Crystal	Case	Functional	Remark	Result
gaseous TiCl2(OH)	name: dichloro(hydroxo)titanium	ωB97X-D3(BJ)	-	Hirshfeld charge q(Ti) 0.55 e; Hirshfeld charge q(Cl) per atom -0.20 e; Hirshfeld charge of the hydroxo ligand -0.14 e; Hirshfeld atomic spin population of titanium 0.99; Hirshfeld spin density on each chlorine atom 0.01; Hirshfeld fragment spin population ρ_spin of the hydroxo ligand 0.00
S-substituted amorphous HfO2 (2.5 O/nm² replaced, initially bare surface)	reaction O(surface) + H2S(g) → S(surface) + H2O(g), 1.20 nm² cell	RPBE//r2SCAN+rVV10	not checked against measurements; a rebuilt layer, which a real surface needn't reach; one patch of a glass that a learned potential made	average reaction energy from zero to this coverage -0.04 eV; average ΔE of reaction over the coverage range from 0.8 per nm² to the present coverage 0.05 eV
Si(110) surface with each topmost Si atom bonded to one H atom	etch step (*Si)(*SiH)2SiBr + HF(g) → (*Si)(*SiH)SiBrF + *SiH2 (HF breaking the Si-Si chain bond), 1.25 nm² cell	r2SCAN+rVV10	-	Si-F distance at the transition state (a bond that the reaction forms) 1.94 Å; Si-H distance at the transition state (a bond that the reaction forms) 1.67 Å; scissile F–H bond length in the transition structure 1.32 Å; scissile Si–Si bond length in the transition-state geometry 2.65 Å; TS imaginary frequency (lower bound) 842 cm-1
two-atom system of uncharged Ga and I in free space	lowest electronic state found, spin-unrestricted	scalar-relativistic LDA	unlike r2SCAN's	number of unpaired electrons (n_α − n_β) at r = 0.6 Å 2
gas-phase reaction SiH2I2 → SiHI + HI	-	r2SCAN-D4//PBE0-D3(BJ)	the same calculation in ωB97M-V missed its lab check on main-group barriers; the saddle lies below the separated products	enthalpy of activation at 298 K for a single step 248.6 kJ mol⁻¹
a-In-Ga-Zn-O (In:Ga:Zn = 2:1:3) containing an H_i defect	mean over sites	HSE06	a learned potential made the glass; probably too shallow; leaves out levels buried in the valence band, so may be too shallow	E_KS(H, occupied) − E_C at charge state -1 -1.76 eV
gas-phase DEA reaction CoI2 + e⁻ → CoI + I⁻	-	ωB97M-V//ωB97X-D3(BJ)	not checked against measurements	thermodynamic energy threshold E_thr at 0 K -0.18 eV
(2×2)-O_fcc/Ir(111) at θ_O = 0.25	Hf atom (bonded to 4 N, and to O and Ir of the surface) of intact adsorbed Hf(NMe2)4, coverage 0.98 per nm²	PBEsol ΔSCF on r2SCAN+rVV10 geometries	its lab check passed, but had no case like this; its calibration, in a metal, may not carry over; less sure for a transition metal in a compound	Hf 4f7/2 binding energy (referenced to the Fermi level, calibrated to one measured line) 14.99 eV